First-principles data

Ca3NiGa3Si2 (P-62m)
functional: DFT (r2SCAN)
electric field gradient (EFG) Vzz at silicon nuclei: -6.44 ×10²¹ V/m²
(Vxx − Vyy)/Vzz at the Si site: 0.00

Mg6Ni2In (Immm)
functional: DFT (r2SCAN)
hyperbolic bandwidth: 0.00 eV
mean ε2 over 800–2500 nm (interband only, no Drude term): 49

V2AuAl (I4/mmm)
functional: DFT (r2SCAN)
remark: metallic, and in good metals electrons carry most of the heat
Pugh ratio (K/G): 2.58
longitudinal sound velocity: 4.87 km s⁻¹
transverse sound velocity: 2.46 km s⁻¹
mean sound velocity vm: 2.76 km s⁻¹
T_Debye: 334 K
κph,min: 0.90 W/mK

CaRh2GaSi (I4mm)
functional: DFT (r2SCAN)
electric field gradient (EFG) Vzz at gallium nuclei: 0.35 ×10²¹ V/m²
(Vxx − Vyy)/Vzz at the Ga site: 0.00
size of the Ga NMR quadrupolar coupling CQ: 1.45 MHz
highest ν_NQR(Ga): 0.724 MHz
electric field gradient (EFG) Vzz at silicon nuclei: 2.01 ×10²¹ V/m²
(Vxx − Vyy)/Vzz at the Si site: 0.00

La3Pt4Ga2 (C2/m)
functional: DFT (r2SCAN)
wavelength at the reflectance minimum: 510 nm
minimum reflectance of the dip: 41 %

VWPt14 (P4/mmm)
functional: DFT (r2SCAN)
mean atomic volume: 15.2 Å³ per atom

Zr2AuGa3 (Cm)
functional: DFT (r2SCAN)
number of 4p electrons per gallium atom in filled states: 2.4
centre of gravity of the occupied Ga 4p states with respect to the Fermi energy: -3.45 eV

boron thiophosphate (P222)
functional: r2SCAN+rVV10 shifted to the HSE06 gap
refractive index extrapolated to infinite wavelength: 2.20
high-frequency relative permittivity: 4.85
refractive index at a wavelength of 589 nm: 2.28
long-wavelength refractive-index anisotropy: 0.135
birefringence value (Δn) at λ = 589 nm: 0.141
Abbe no.: 21

double perovskite Ba2CdWO6 (Fm-3m)
functional: DFT (r2SCAN)
mean atomic volume: 14.6 Å³ per atom

NbMnCo (Imma)
functional: DFT (r2SCAN)
real permittivity ε′ at 633 nm: 2.7
imaginary dielectric function ε2(633 nm): 31

ZrPdAgAl (F-43m)
functional: DFT (r2SCAN)
ratio of absorption cross-section to particle volume for a small sphere suspended in water at wavelengths of 400 to 700 nm: 16 μm²/μm³
ratio of absorption cross-section to particle volume for a small sphere suspended in water at wavelengths of 700 to 1350 nm: 5.9 μm²/μm³

Li4MnIrO6 (C2)
functional: r2SCAN+U
TN: 52 K
mean-field ordering temperature: 107 K
Weiss constant θ: -6.0 K
magnon bandwidth W: 61 meV
maximum magnon velocity v_max: 5.4 km s⁻¹
slowest magnon speed: 2.3 km s⁻¹